Relaxed structures from a DFT study of Ge on Si's site near the interface of SiO2 on Si0.75Ge0.25(001) strained to Si

They can include metastable forms and reference structures, such as a clean host or a free molecule. Learned potentials proposed many of the starting structures, and made any amorphous part.

A periodic cell (Ge41H12O138Si225), relaxed in HSE06:
416
Lattice="10.8886 10.8886 0 -10.8886 10.8886 0 0.5327 0.1803 30.2467" pbc="T T T"
O -8.067 8.194 0.173
O 2.829 8.197 0.176
O -2.553 2.712 0.276
O -2.558 13.597 0.274
Si 1.672 7.103 0.614
Si -6.946 9.313 0.645
Si 3.95 9.319 0.645
Si -6.473 15.014 0.645
Si 4.417 15.016 0.641
Si 1.665 17.986 0.608
Si -9.598 12.158 0.731
Si 1.293 12.157 0.717
Si -3.422 7.376 0.787
Si -1.731 9.109 0.761
Si -3.634 12.452 0.774
Si 7.258 12.453 0.772
Si -3.423 18.262 0.784
Si -1.734 19.996 0.76
Si -1.437 3.781 0.856
Si -1.44 14.666 0.851
Si 2.833 5.424 1.863
Si 2.83 16.311 1.859
Si -2.561 5.52 1.992
Si -5.298 8.201 1.956
Si 0.103 8.204 1.979
Si 5.593 8.203 1.956
Si -8.058 10.916 1.989
Si 2.83 10.919 1.984
Si -2.561 16.407 1.989
Si 0.101 19.09 1.978
Si -2.588 10.85 2.105
Si 8.302 10.851 2.105
Si -5.205 13.653 2.059
Si 5.685 13.654 2.055
Si 0.067 2.613 2.188
Si 0.065 13.496 2.179
Si 1.519 4.073 3.323
Si -6.678 6.78 3.268
Si 4.214 6.783 3.27
Si -6.672 12.292 3.329
Si 4.217 12.294 3.325
Si 1.517 14.957 3.318
Si -3.889 4.144 3.402
Si -1.18 6.807 3.384
Si -9.412 9.545 3.353
Si 1.479 9.548 3.353
Si -4.025 9.55 3.412
Si 6.865 9.551 3.412
Si -3.888 15.033 3.403
Si -1.182 17.693 3.383
Si -1.265 12.173 3.519
Si 9.624 12.173 3.52
Si -8.012 8.169 4.666
Si -2.585 8.186 4.716
Si 2.877 8.171 4.666
Si -8.006 13.646 4.719
Si 2.882 13.646 4.717
Ge -5.347 16.338 4.747
Ge 5.541 16.337 4.745
Si -2.584 19.074 4.716
Si -2.573 2.754 4.783
Ge 0.153 5.411 4.76
Ge 0.131 10.823 4.839
Ge -5.372 10.914 4.787
Ge 5.516 10.914 4.785
Si -2.572 13.643 4.784
Ge 0.153 16.297 4.757
Ge 0.131 21.71 4.84
Ge -3.939 6.837 6.148
Ge 1.543 6.829 6.136
Si -6.724 9.503 6.137
Si 4.164 9.505 6.137
Ge -3.939 17.727 6.149
Ge 1.542 17.715 6.135
Si -1.217 4.06 6.173
Si -1.27 9.479 6.188
Ge -9.365 12.281 6.154
Ge -3.953 12.296 6.179
Ge 1.523 12.281 6.154
Ge 6.935 12.295 6.178
Si -1.216 14.948 6.173
Si -6.689 14.969 6.154
Si 4.199 14.968 6.153
Si -1.27 20.367 6.188
Si -2.575 5.425 7.518
Si 2.879 5.442 7.544
Si -5.342 8.196 7.527
Si 0.119 8.154 7.53
Si 5.546 8.198 7.527
Si -8.035 10.869 7.531
Si -2.588 10.882 7.546
Si 2.854 10.869 7.531
Si 8.3 10.882 7.545
Si -5.336 13.648 7.548
Si 5.552 13.648 7.548
Si -2.574 16.313 7.518
Si 2.879 16.33 7.544
Si 0.119 19.041 7.529
Si 0.128 2.727 7.557
Si 0.129 13.616 7.557
Si 1.52 4.065 8.889
Si -1.235 6.792 8.875
Si 4.207 6.834 8.906
Si -3.965 9.53 8.889
Si 1.486 9.509 8.88
Si 6.923 9.532 8.891
Si -6.7 12.271 8.864
Si -1.249 12.261 8.911
Si 4.188 12.271 8.864
Si 9.638 12.261 8.91
Si -3.93 14.968 8.892
Si 1.521 14.953 8.889
Si 6.959 14.968 8.892
Si -1.235 17.68 8.875
Si 4.207 17.722 8.905
Si 1.485 20.397 8.879
Si -2.59 8.158 10.217
Si -2.591 19.046 10.217
Ge 0.122 5.407 10.264
Si 2.85 8.197 10.275
Ge -5.356 10.913 10.26
Ge 0.114 10.86 10.283
Ge 5.531 10.913 10.263
Si -8.004 13.623 10.267
Si -2.589 13.631 10.291
Si 2.886 13.622 10.268
Si 8.3 13.631 10.292
Ge -5.307 16.329 10.279
Ge 0.123 16.295 10.263
Ge 5.582 16.328 10.279
Si 2.85 19.085 10.274
Ge 0.113 21.748 10.282
Si -1.284 9.472 11.632
Si 9.602 9.473 11.631
Si -1.23 4.065 11.69
Ge -3.91 6.828 11.691
Ge 1.515 6.789 11.678
Si -6.723 9.57 11.666
Si 4.166 9.569 11.669
Ge -9.354 12.253 11.671
Ge -3.995 12.301 11.704
Ge 1.537 12.253 11.672
Ge 6.891 12.304 11.705
Si -6.664 14.956 11.677
Si -1.23 14.954 11.689
Si 4.225 14.956 11.677
Ge -3.911 17.716 11.692
Ge 1.515 17.679 11.676
Si 0.148 2.716 13.033
Si 0.05 8.112 13.007
Si -5.34 8.237 12.982
Si 5.549 8.235 12.986
Si -2.654 10.815 12.978
Si 8.231 10.815 12.978
Si 0.149 13.606 13.031
Si 0.047 18.998 13.003
Si -2.55 5.426 13.085
Si 2.919 5.421 13.062
Si -8.028 10.898 13.124
Si 2.863 10.899 13.127
Si -2.551 16.313 13.085
Si 2.92 16.311 13.06
Si -5.36 13.67 13.154
Si 5.53 13.675 13.158
Si -1.271 12.174 14.235
Si 9.611 12.175 14.235
Si 1.429 9.434 14.314
Si 1.426 20.322 14.308
Si 1.557 4.044 14.392
Si 4.264 6.884 14.361
Si -4.011 9.522 14.408
Si 6.877 9.523 14.411
Si 1.556 14.935 14.389
Si 4.263 17.777 14.357
Si -1.247 6.802 14.482
Si -6.715 12.306 14.549
Si -3.911 15.012 14.482
Si 6.977 15.023 14.488
Si -1.247 17.69 14.482
Si 4.177 12.307 14.551
Si 0.013 10.756 15.58
Si 10.898 10.754 15.574
Si 2.813 8.158 15.702
Si -2.511 13.53 15.676
Si 8.375 13.536 15.678
Si 2.807 19.045 15.696
Ge 0.208 5.412 15.786
Ge 5.769 5.73 15.822
Ge -5.117 5.751 15.827
Si -2.633 8.212 15.792
Si 8.256 8.21 15.791
Ge 0.206 16.298 15.787
Si 3.011 2.964 15.941
Ge -5.31 10.911 15.883
Ge 5.583 10.916 15.889
Si 3.012 13.858 15.934
O 1.06 0.889 16.3
O 1.066 11.769 16.319
Si -0.816 3.628 16.949
Si -0.815 14.509 16.948
Si 4.202 4.596 17.069
Si 1.813 6.57 17.106
Si -6.926 9.613 17.084
Si 3.976 9.609 17.094
Si -1.482 9.754 17.066
Si 9.409 9.751 17.068
Si -3.592 12.049 17.124
Si 7.303 12.054 17.132
Si 4.204 15.493 17.058
Si 1.811 17.458 17.105
Si 0.795 2.016 17.433
O 2.304 2.624 17.438
Si 0.803 12.906 17.442
O 2.31 13.521 17.434
Ge -3.958 7.181 17.501
Ge 6.938 7.15 17.486
O 3.025 5.602 17.631
O -2.522 10.906 17.62
O 8.379 10.913 17.618
O 3.025 16.491 17.629
H -7.859 10.544 17.773
H 3.049 10.533 17.801
H -1.259 4.011 18.3
O -5.869 14.871 18.335
H -1.259 14.892 18.298
O 5.028 14.867 18.312
O 1.093 7.21 18.415
O -0.898 8.963 18.377
O -4.09 12.907 18.417
O 6.811 12.91 18.431
O 1.093 18.095 18.418
O -0.9 19.841 18.378
Si 5.359 8.545 18.601
Si -5.555 8.573 18.616
O 0.282 1.245 18.757
O 0.305 12.151 18.78
O -3.342 4.482 19.144
Si -0.259 7.687 19.149
Si -4.571 14.294 19.092
Si 6.32 14.304 19.088
O -3.341 15.356 19.142
Si -0.266 18.559 19.145
O -1.302 6.435 19.197
O -1.303 17.303 19.179
Si -2.878 6.032 19.382
O 6.048 9.816 19.406
Si -2.877 16.904 19.378
O -4.963 9.866 19.455
O -6.137 7.552 19.768
O 4.752 7.56 19.769
Si 0.031 1.261 20.347
Si 0.026 12.175 20.366
O 0.162 8.186 20.626
O -5.04 13.997 20.591
O 5.824 14.016 20.581
O 0.128 19.039 20.636
O -1.56 12.11 20.737
O 9.343 12.137 20.754
O 0.705 2.606 20.888
O -10.21 10.782 20.935
O 0.653 13.549 20.904
O -3.144 6.33 20.968
Si -5.251 10.426 20.951
Ge 5.605 10.45 20.966
O 0.698 10.825 20.974
O -6.246 11.692 21.012
O 4.483 11.762 20.972
O -3.136 17.202 20.967
O -7.614 13.893 21.248
O 3.233 14 21.218
Si 4.545 7.647 21.376
Si -6.321 7.692 21.375
Si 4.66 13.306 21.436
Si -6.166 13.245 21.46
Si 0.047 9.475 21.592
O -3.849 10.913 21.559
Si 0.002 20.345 21.576
O 1.559 4.953 21.678
O 3.024 7.223 21.7
O 7.03 11.091 21.683
O 1.53 15.922 21.686
O 3.045 18.182 21.731
Si 1.794 3.342 21.809
O -5.952 9.22 21.781
O -1.534 9.74 21.841
O 9.306 9.744 21.793
Si -2.297 11.165 21.839
Si 1.753 14.305 21.801
O 4.857 9.164 21.866
Si 8.612 11.204 21.87
O -5.355 6.706 22.201
O 5.524 6.653 22.178
Si -3.867 6.125 22.408
Si -3.866 16.995 22.404
Si 2.308 6.07 22.571
Si 2.321 17.014 22.58
O -3.917 4.567 22.861
O -3.894 15.443 22.879
O 0.782 9.185 22.989
O -5.663 13.419 22.988
O 5.165 13.457 22.967
O 0.72 20.085 22.987
O 1.547 2.78 23.298
O 8.843 11.828 23.336
O -2.161 11.851 23.285
O 1.528 13.733 23.29
O 3.454 5.26 23.37
O 3.461 16.171 23.358
O -3.16 6.962 23.6
O -3.179 17.855 23.595
O 1.325 6.722 23.663
O 1.367 17.66 23.699
Si -4.683 14.391 23.834
Si 6.184 14.393 23.807
H 1.966 14.145 24.039
H 1.97 3.197 24.052
Si 0.661 8.1 24.174
Si 0.642 19.014 24.186
O -0.872 7.801 24.495
O -0.878 18.65 24.5
O 7.194 13.432 24.614
Si -2.801 12.102 24.736
Si 8.1 12.099 24.736
O -3.684 13.455 24.684
Si 3.914 5.119 24.899
Si -2.297 7.242 24.939
O -5.562 15.241 24.894
O 5.327 15.24 24.889
Si 3.917 16.016 24.888
Si -2.314 18.117 24.937
O -3.706 10.814 25.164
O 7.189 10.809 25.151
O 1.371 8.664 25.49
O 2.738 15.112 25.547
O 1.326 19.621 25.495
O 2.739 4.213 25.56
O 4.056 6.569 25.575
O 4.062 17.463 25.57
O -2.127 5.847 25.758
O -1.567 12.339 25.75
O 9.28 12.364 25.804
O -2.162 16.719 25.754
O -2.951 8.377 25.901
O 7.939 8.374 25.898
O -5.461 8.843 25.971
O 5.431 8.837 25.964
H 2.841 10.623 26.114
H -8.041 10.65 26.125
Si -4.016 9.57 26.163
Si 6.874 9.569 26.154
O 0.746 2.703 26.41
O 0.76 13.586 26.399
Si -6.361 7.674 26.661
Si 4.538 7.667 26.662
Si -8.752 9.488 26.667
Si 2.144 9.456 26.664
Si 2.031 14.471 26.85
Si -0.745 2.264 26.905
Si 2.022 3.582 26.862
Si -0.733 13.133 26.873
O -1.526 3.649 27.246
Si -1.911 5.227 27.237
O -1.529 14.511 27.214
Si -1.918 16.089 27.225
O -7.672 8.411 27.262
O 3.236 8.404 27.281
O -7.779 13.531 27.593
O 3.123 13.535 27.577
O -3.978 10.202 27.66
O 6.912 10.204 27.651
O -5.596 15.052 27.667
O 5.303 15.059 27.663
O 1.611 4.799 27.826
O 5.393 6.843 27.776
O -5.518 6.853 27.785
O 1.083 9.965 27.777
O 1.617 15.68 27.824
O 1.094 20.886 27.797
O -0.708 16.926 27.933
O -3.293 5.412 28.045
O -0.707 6.062 27.957
O -5.534 12.352 28.003
O 5.366 12.358 27.999
O -0.544 1.214 28.129
O -0.543 12.082 28.098
O -3.288 16.264 28.056
Si -6.329 13.73 28.269
Si 4.57 13.736 28.261
Si -4.867 16.346 28.338
Si 6.018 16.361 28.337
Si -4.741 11.138 28.737
Si 6.155 11.141 28.732
Si 0.579 5.552 28.807
Si 0.133 10.777 28.8
Si 11.017 10.791 28.819
Si 0.575 16.431 28.797
O -0.966 9.758 29.429
O 9.92 9.759 29.429
O 1.397 6.74 29.531
O 1.386 17.623 29.525
H -3.168 7.315 29.6
O -5.78 10.208 29.56
O 5.116 10.214 29.559
H -3.17 18.199 29.598
O -3.67 11.84 29.713
O 7.229 11.841 29.708
O -6.488 14.042 29.85
O 4.405 14.047 29.841
O 0.025 4.484 29.872
O 0.018 15.366 29.863
O -5.113 16.263 29.944
O 5.78 16.267 29.944
H 2.377 2.378 29.992
H 2.382 13.278 29.992
O -9.943 11.246 30.131
O 0.964 11.247 30.098
